crystal	space group	method	result
BaMgO$_2$	P3$_1$21	DFT (r2SCAN)	mean on-site force constant Φ$_{ii}$ of Ba 106 N/m; mean on-site force constant Φ$_{ii}$ of Mg 229 N/m; mean on-site force constant Φ$_{ii}$ of O 145 N/m
zircon-type LuVO4	I41/amd	DFT (r2SCAN)	mean on-site force constant Φ$_{ii}$ of Lu 208 N/m; mean on-site force constant Φ$_{ii}$ of V 821 N/m; mean on-site force constant Φ$_{ii}$ of O 251 N/m
AgZnInSe$_3$	Cm	r2SCAN+rVV10	mean on-site force constant Φ$_{ii}$ of Ag 53 N/m; mean on-site force constant Φ$_{ii}$ of Zn 95 N/m; mean on-site force constant Φ$_{ii}$ of In 141 N/m; mean on-site force constant Φ$_{ii}$ of Se 127 N/m
Rb$_3$PO$_4$	Pnma	DFT (r2SCAN)	mean on-site force constant Φ$_{ii}$ of Rb 45 N/m; mean on-site force constant Φ$_{ii}$ of P 968 N/m; mean on-site force constant Φ$_{ii}$ of O 285 N/m
half-Heusler YAuSn	F-43m	DFT (r2SCAN)	mean on-site force constant Φ$_{ii}$ of Y 131 N/m; mean on-site force constant Φ$_{ii}$ of Au 110 N/m; mean on-site force constant Φ$_{ii}$ of Sn 111 N/m
Mg$_4$ZrN$_4$	P-1	DFT (r2SCAN)	mean on-site force constant Φ$_{ii}$ of Mg 152 N/m; mean on-site force constant Φ$_{ii}$ of Zr 437 N/m; mean on-site force constant Φ$_{ii}$ of N 214 N/m
KNaTeO₃·3H₂O	P31c	DFT (r2SCAN)	mean on-site force constant Φ$_{ii}$ of K 38 N/m; mean on-site force constant Φ$_{ii}$ of Na 51 N/m; mean on-site force constant Φ$_{ii}$ of H 250 N/m; mean on-site force constant Φ$_{ii}$ of Te 535 N/m; mean on-site force constant Φ$_{ii}$ of O 355 N/m
TlPO$_4$	Cmcm	DFT (r2SCAN)	mean on-site force constant Φ$_{ii}$ of Tl 223 N/m; mean on-site force constant Φ$_{ii}$ of P 936 N/m; mean on-site force constant Φ$_{ii}$ of O 316 N/m